First-principles data

GGA-PBEsol run on fergusonite LuNbO₄, substitutional Gd on the Lu site (GdLu), 1/4 substitution finished: theoretical largest spacing between adjacent energy levels near the Fermi level = 3.459 eV, theoretical energy gap between occupied and unoccupied states = 3.459 eV
PET-OMat-S (machine-learned potential) run on tetragonal Ir-Pt compound IrPt₈ (space group I4/mmm) finished: V/N = 15.5 A^3/atom
r²SCAN run on orthorhombic Al₂AsSb (space group Amm2), (110)-oriented surface, 7.7 Å thick layer (remark: doubtful: it includes the strain energy of another functional's geometry) finished: E_surf = 0.14 J/m^2
MACE-MPA-0 (machine-learned potential) run on orthorhombic magnesium palladium oxide (Mg₂PdO₄) (space group Cmmm) finished: heat of formation = -1.91 eV/atom
r²SCAN run on orthorhombic PtSiS (space group Pca2₁), (100)-oriented surface, 5.8 Å thick layer finished: electron affinity = 4.32 eV
HSE12s run on copper tin chloride (Cu₂SnCl₆), neutral Sn-site vacancy (VSn) in a sheet, 36-atom host supercell finished: theoretical energy gap between occupied and unoccupied states = 1.077 eV, total spin magnetic moment of the cell = 4 μB, maximum atom-resolved spin moment = 0.756 μB
r²SCAN run on trigonal actinium cobalt osmium oxide (AcCoOsO₆) (space group P312), neutral H at an interstitial site (Hᵢ), 27-atom host supercell finished: maximum displacement of a host atom from its unrelaxed position = 0.341 Å
GGA-PBEsol run on cubic Mg-Sc-Au compound MgScAu₂ (space group Fm3̄m) finished: density of states within about 0.4 eV of the Fermi energy = 0.517 states/eV per atom
GGA-PBEsol run on tetragonal W-Pt-Cu compound WPt₄Cu₃ (space group I4/mmm), (100)-oriented surface, 3.9 Å thick layer finished: E_surf = 2.25 J/m^2
r²SCAN+SOC run on monoclinic niobium titanium selenide (NbTi₂Se₆) (space group C2/m) (remark: doubtful: it includes the strain energy of another functional's geometry) finished: heat of formation = -1.17 eV/atom
r²SCAN+D3(BJ) run on tetragonal tantalum niobium oxide (TaNb₂O₆) (space group P4₂/mnm) finished: density of states within about 0.4 eV of the Fermi energy = 0.284 states/eV per atom
r²SCAN run on triclinic hafnium nitride (Hf₅N₂) (space group P1̄), substitutional Bi on the Hf site (BiHf) (site 3 of 3), 1/20 substitution finished: unit cell dimension a = 5.618 Å, lattice parameter b = 6.077 Å, c = 7.594 Å, average of the 3 shortest interatomic distances from the doping site = 2.618 Å, change in average atomic volume = 1.502 %
r²SCAN run on orthorhombic yttrium lutetium tantalum oxide (YLu₂TaO₇) (space group Cmcm), substitutional Hf on the Lu site (HfLu), 1/8 substitution finished: unit cell dimension a = 7.355 Å, lattice parameter b = 10.34 Å, c = 7.314 Å, average of the 7 shortest interatomic distances from the doping site = 2.155 Å, change in average atomic volume = -0.941 %
r²SCAN+rVV10 run on RhAlCl6, Pt substituting for Rh in a sheet, 1 in 4 finished: IP = 6.39 eV
HSE run on cubic Ti-Ni compound Ti₂Ni (space group Fd3̄m), substitutional Mo on the Ti site (MoTi) (6-fold site), 1/16 substitution finished: substitutional energy = 1.41 eV
SG4 run on monoclinic Pd-Ni-Sn compound PdNiSn (space group P2₁/m), (100)-oriented surface, 7.7 Å thick layer finished: density of states within about 0.2 eV of the Fermi energy = 0.646 states/eV per atom